First-principles data

* monoclinic gallium oxide, O–H complex (O_i–H_i), global-minimum configuration found for each charge state: r²SCAN (remark: not checked against measurements) relaxation volume (charge state -1, electron reservoir at the VBM) 16.2 Å^3, relaxation volume for q = -1, EF at the CBM 9.0 Å^3, change in formation energy per unit tensile biaxial strain in the (001) plane for charge state -1 with the Fermi level at the valence band maximum -278 meV/%, strain sensitivity of the charged-state formation energy at the VBM, q = -1, uniaxial tensile stress along [100], signed per unit tensile strain -70 meV/%
* clean m-HfO2(-111), N atom (in C4H10N; bonded to H and C, and to Hf of the surface) of reacted SiH2(NHtBu)2 (split into C4H12NSi (on Hf and O) and C4H10N (on Hf)), adsorbed at a surface density of 0.76 × 10¹⁴ per cm²: PBEsol ΔSCF on r2SCAN+rVV10 geometries (remark: its lab check passed, but had no case like this; other products may be lower) BE(N 1s) relative to E_vac of the surface prior to adsorption (single-line experimental calibration) 402.28 eV
* pseudomorphic Al0.5Ga0.5N on GaN(0001), Ga atom (bonded to 4 N at 1.95 to 1.97 Å; 1.0 Å into the GaN from the interface at the Ga face (0001) of GaN) in a stack: HSE06 ΔSCF (remark: atoms' shifts narrowly missed their lab check; one small model of the interface; the alloy is an ordered stand-in) gallium 2p binding energy minus its average over the interior of the GaN 0.13 eV
* *COOH → *COH + *O over Mo(110): optB88-vdW//rev-vdW-DF2 (remark: not checked against measurements) ΔE_rxn (species adsorbed separately) -1.50 eV
* gaseous CH3OCFCF3: ωB97M-V//ωB97X-D3(BJ) (remark: not checked against measurements) adiabatic EA 1.52 eV
* alumina (Al2O3) (R-3c), corundum-type, uniaxial strain ⊥ (0001), laterally clamped: RPBE (remark: not checked against measurements; in r2SCAN an instability sets in before the peak) σ_ideal (uniaxial strain, first true-stress peak) 50.3 GPa, engineering tensile strain at peak stress 16.9 %
* vacancy-compensated Y-doped Hf0.5Zr0.5O2 in the antipolar Pbca structure, 6.25% Y on cation sites, 1.56% V_O on O sites, polar-phase (111) in-plane lattice, ε∥ = +3%, this phase in its lowest-energy epitaxial orientation, single quasirandom Hf15Zr15Y2O63 supercell: r2SCAN+rVV10 mean Bader net atomic charge on yttrium 2.25 e, mean Bader net atomic charge on hafnium 2.73 e, mean Bader net atomic charge on zirconium 2.69 e, mean Bader net atomic charge on oxygen -1.36 e
* rhodium (Rh) (Fm-3m), unsupported 0.4-nm-thick nanosheet with (110) faces, made, 3 monolayers: PBEsol on rescaled r2SCAN geometries (remark: not checked against measurements) formation energy per atom relative to the parent bulk crystal at 0 K 1.182 eV per atom, excess energy normalized by the nominal surface area at 0 K 2.81 J/m2
* product complex of the gas-phase reaction HfCp2Cl2 + cyclo[NHSiH2NHSiH2] → Hf(cyclo[NSiH2NHSiH2])Cp2Cl + HCl, singlet; second reactant: a molecular model of a silazane ring of two Si; surface modeled: silicon nitride: ωB97X-D3(BJ) r(Hf–Cl) of the scissile bond 3.99 angstrom, bond order (Mayer) of the Hf–Cl bond broken on going from reactants to products 0.12, r(H–N) of the scissile bond 1.71 angstrom, bond order (Mayer) of the H–N bond broken on going from reactants to products 0.09, d(Hf–N) for the bond formed by the reaction 2.10 angstrom, Mayer bond index of the Hf-N bond that the reaction creates 0.84
* hydrogen interstitial in a-In2O3, H bound to a pair of In atoms at distances of 1.89 and 2.04 Å, q = -1, no O closer to H than the one at 2.60 Å: r²SCAN (remark: a learned potential made the glass; this method's wavenumbers just missed their lab check) frequency of the highest harmonic H mode 1318 1/cm, Bader charge on H -0.46 e
* quartz (silica) (P3221), S–Ge complex (S_O–Ge_Si), charge 0, atom: Ge with 3 O at 1.74 to 1.75 Å and 1 S at 2.14 Å, part of the defect: HSE06 ΔSCF on r2SCAN geometries (remark: such values missed their lab check) Ge 2p core-level binding energy shift relative to substitutional Ge on the Si site in charge state 0 -0.41 eV
* Zn and Si co-doped wurtzite Al0.67Sc0.33N (2.08% and 2.08% of cation sites, respectively), cell and ions relaxed to zero stress, single Al30Sc16SiZnN48 SQS cell: r²SCAN (remark: the same calculation in r2SCAN+rVV10 missed its lab check) ε∞ perpendicular to c 4.98, extraordinary component of the high-frequency dielectric tensor, E ∥ c 5.24
* gas-phase reaction Zn(NH2)(NMe2) → Zn(NH2) + NMe2: ωB97M-V//PBE0-D3(BJ) (remark: not checked against measurements) enthalpy of bond dissociation at 298 K 289.2 kJ mol⁻¹, reaction free energy at 298 K and 1 bar 239 kJ mol⁻¹, reaction free energy at 500 K and 1 bar 204 kJ mol⁻¹, reaction free energy at 700 K and 1 bar 170 kJ mol⁻¹
* diamond cubic silicon, substitutional Cu impurity, q = -2, S = 1/2, approximate Cs symmetry: HSE sum of Cu atomic spin populations 0.22 electrons, sum of Si atomic spin populations 0.78 electrons
* R3m phase of InGaZnO4 with hydrogen impurities occupying 1.56% of the oxygen lattice sites (7.7×10²⁰ per cm³), crystal with Ga and Zn in separate layers, periodic array of neutral dopants, site beside 1 Ga and 3 Zn, at the undoped r2SCAN lattice, no spin-orbit coupling: r²SCAN (remark: the same calculation in HSE06 missed its lab check) rigid-band optical mass m*_opt along c of the undoped crystal at matched electron density 0.395 m0, free-carrier optical mass for light polarized perpendicular to c (rigid-band host, equal electron concentration) 0.389 m0
* a Si vacancy with added 2 H near the interface of SiO2 on the polar faces of 4H-SiC, 3.2 Å into the 4H-SiC from interface 1, the Si face, (0001), of 4H-SiC against SiO2: HSE (remark: one site in one model; the defect moves or rebonds away from this site; not checked against measurements) binding energy (positive if bound) relative to 2 free H atoms (Fermi level at mid-gap of 4H-SiC) 7.80 eV